Formula, Space group, System, Method, Remark, Diffusion barrier at -1.5% volume change under isotropic (hydrostatic) strain [eV], Diffusion barrier at +1.5% volume change under isotropic (hydrostatic) strain [eV], Em at -2% biaxial (001) in-plane strain [eV], Em at +2% biaxial (001) in-plane strain [eV], Lowest migration barrier over all orientations with uniaxial stress along [100] giving -1% strain [eV], Lowest migration barrier over all orientations with uniaxial stress along [100] giving +1% strain [eV]
ZrSiO4, "I41/amd, tetragonal", "interstitial In (In_{i}) diffusion, path: the lowest for long-range travel along one line, charge +1", r²SCAN, not checked against measurements, 0.183, 0.175, 0.171, 0.169, 0.261, 0.269